DFT results

According to HSE06 hybrid DFT, SnPtNb14 [Cmmm] has a formation enthalpy of -0.16 eV/atom.
At the GGA-PBEsol level, CrCaF5 [C2/c] shows a net spin moment of 0.43 μB per atom.
According to r2SCAN meta-GGA, a neutral Al vacancy (site 1 of 3) in TiCu2Al [P4mm] (48-atom cell, from the pure elements) (remark: doubtful) has a ΔE_f of 2.22 eV.
According to GGA-PBEsol, a (100) film of Pt3Ni (about 8 Å thick) has a near-Fermi-level density of states (DOS, window half-width ≈ 0.2 eV) of 1.646 states/eV per atom, a DOS spin polarization near E_F of -21.25 % and a maximum local spin moment of 0.751 μB.
According to HSE06 hybrid DFT, L12-ordered Pt3Co(111) surface (film thickness 6.6 Å) has a work function Φ of 5.22 eV.
At the r²SCAN+D3(BJ)-ATM level, a Sn_Ga center in Ga2Zn5La [Immm] (1 of 8 replaced) shows a near-Fermi-level density of states (DOS, window half-width ≈ 0.4 eV) of 0.251 states/eV per atom.
According to HISS, Al2B3P4As(11-20) surface [R3m] (film thickness 5.2 Å) (remark: doubtful: the cells may differ in a second way, such as a distortion that only some of them made, so their differences needn't come from the stated change) has an electron affinity χ of 5.08 eV.
At the HSE06 hybrid DFT level, Cu2TeS [P2_1] shows a near-Fermi-level density of states (DOS, window half-width ≈ 0.4 eV) of 0.115 states/eV per atom.
At the GGA-PBEsol level, a Bi_Mg center (site 1 of 3) in Zn4CdMg3S8 [P3m1] (1 of 9 replaced) shows a calculated largest gap near E_F of 1.062 eV and a calculated HOMO-LUMO energy gap ΔE_HL of 0.000 eV.
At the r²SCAN+D3(BJ) level, a Bi_Se center (site 9 of 9) in MoTa4SSe9 [Cm] (1 of 27 replaced) shows a unit-cell edge length a of 5.915 Å, a length of lattice vector b of 3.415 Å, a c lattice constant of 32.13 Å, an average nearest-neighbor distance at the 3-coordinate dopant site of 2.870 Å and a relative change in mean atomic volume of 0.813 %.
According to GGA-PBEsol, a (11-20) film of RbBS2 (about 8 Å thick, with Cs for the outermost Rb) has an electron affinity χ of 1.27 eV.
According to GGA-PBEsol, ScRbTe2(11-20) surface [R-3m] (film thickness 4.3 Å) has an electron affinity χ of 3.06 eV.
At the BEEF-vdW level, a neutral Vac_Si center in MnCu2SiS4 [I-42m] (periodic cell with 32 atoms) shows a total spin magnetic moment of the cell of 16 μB and a maximum local spin moment of 4.183 μB.
According to r2SCAN meta-GGA, F substituting for O (next to 5 Li and 1 Ru) in Li3RuO4 [P2/c] (1 in 16) has a calculated largest gap near E_F of 0.565 eV and a calculated HOMO-LUMO energy gap ΔE_HL of 0.565 eV.
According to r2SCAN meta-GGA, a P_S center (site 1 of 2) in SnHgAg2S3Se [Cm] (1 of 12 replaced) has an energy of substitution of 1.28 eV.
According to PET-OMat-S (machine-learned potential), W substituting for Cr in CrGa4 [R-3m] (1 in 5) has an energy of substitution of 0.61 eV.